DFT results

compound; case; method; remark; result
amorphous SiO2 surface bearing 4.1 OH groups per nm²; "reaction O-[C10H23Si]* + HfCl4 → O-HfCl3* + [C10H23Si]Cl at a full inhibitor layer of (dimethylamino)dimethyl(octyl)silane (bound by SiMe2(nOct)(NMe2) + H* → SiC10H23* + C2H7N; 2.8 per nm²), less one molecule per cell,, 1.45 nm² of surface per supercell"; r2SCAN+rVV10; "an unconfirmed saddle; one patch of a glass that a learned potential made; the reference layer relaxed to a lower form; the slab has a lower form"; "Bader net atomic charge of the reacting O at the saddle point -1.55 e; Bader net atomic charge of the reacting Si at the saddle point 2.82 e; Bader net atomic charge of the reacting Hf at the saddle point 2.56 e; Bader net atomic charge of the reacting Cl at the saddle point -0.66 e"
clean (100)-oriented TiN surface; "reaction MoCl5 → MoCl4* + Cl* at a full inhibitor layer of butanoic acid (bound by nPrCOOH → C4H7O2* + ½ H2; 5.6 per nm²), 1.78 nm² of surface per supercell"; rev-vdW-DF2//r2SCAN+rVV10; "not checked against measurements; an unconfirmed saddle; the adsorbed precursor is ionized, so this holds only at about one per cell"; activation energy from the adsorbed state 2.36 eV
clean W(110); "reaction MoOF4 → MoF4* + O* at a full inhibitor layer of butanethiol (bound by BuSH → C4H9S* + ½ H2; 6.1 per nm²), less one molecule per cell,, 1.48 nm² of surface per supercell"; r2SCAN+rVV10; "not checked against measurements; the reference layer relaxed to a lower form"; energy of the adsorbed products relative to the separated reactants -3.88 eV
amorphous Si3N4 functionalized with fluorine at 4.3 atoms/nm² and NH at 4.3 groups/nm²; reaction F* + Hf(NEtMe)4 → NEtMe* + HfF(NEtMe)3 (Hf(NEtMe)4 = tetrakis(ethylmethylamido)hafnium), 1.16 nm² surface unit cell, gas-phase pressure of 10 Pa; transition-state theory on optB88-vdW//r2SCAN+rVV10; "r2SCAN+rVV10 missed its lab check on sticking probabilities; crowded by its periodic images; its edge-sharing tetrahedra may be unusually reactive; one patch of a glass that a learned potential made; the slab has a lower form; with estimated vibrations"; log10 of the surface reaction rate constant relative to the adsorbed state, k in s⁻¹, T = 250 °C 3.5
clean Ru(0001); "reaction Ru(tmm)(CO)3 → Ru(tmm)(CO)2* + CO* (Ru(tmm)(CO)3 = tricarbonyl(trimethylenemethane)ruthenium) at a full inhibitor layer of butyltrihydroxysilane (bound by Si(nBu)(OH)3 → SiC4H11O3* + ½ H2; 5.1 per nm²), less one molecule per cell,, 1.57 nm² of surface per supercell"; r2SCAN+rVV10; the reference layer relaxed to a lower form; Bader net atomic charge of the reacting C at the saddle point 0.73 e
wurtzite CoO(0001) with 5.7 bridging OH per nm² (a model of cobalt's native oxide), carrying the product of Ru(EtCp)2 → C14H17Ru* + H* (by C-H scission, and then H2O leaves to the gas, taking the surface's OH with it); reaction Ru(EtCp)(C7H8)* + H2 → RuH(C7H8)* + EtCpH, 1.40 nm² of surface per supercell; r2SCAN+rVV10; "not checked against measurements; other bonds change too; the precursor's own reaction is doubtful"; "reaction energy to the fully separated products, referenced to the separated reactants 2.32 eV; gaseous product desorption energy 1.09 eV"
amorphous HfO2 surface bearing 6.7 OH groups per nm²; "reaction O-[C4H12NSi]* + Hf(OiPr)4 → O-Hf(OiPr)3* + [C4H12NSi]OiPr (Hf(OiPr)4 = tetraisopropoxohafnium) at a full inhibitor layer of bis(dimethylamino)dimethylsilane (bound by SiMe2(NMe2)2 + H* → SiC4H12N* + C2H7N; 1.7 per nm²), less one molecule per cell,, 1.19 nm² surface unit cell, gas-phase pressure of 10 Pa"; transition-state theory on rev-vdW-DF2//r2SCAN+rVV10; "not checked against measurements; crowded by its periodic images; one patch of a glass that a learned potential made; with estimated vibrations"; log10 of the surface reaction rate constant relative to the adsorbed state, k in s⁻¹, T = 250 °C -1.5
Cu2O(100) surface bearing 5.6 bridging OH groups per nm², representing the native oxide of copper; "HfCl4 adsorbed on a full inhibitor layer of acetic acid (bound by AcOH + OH* → C2H3O2* + H2O; 5.6 per nm²), 1.43 nm² of surface per supercell"; r2SCAN+rVV10; -; "d_min(Hf_molecule–O_inhibitor) 2.13 Å; Hf height of the precursor above the pristine layer's top heavy atom 0.3 Å; total Bader charge of the adsorbed molecule -0.09 e"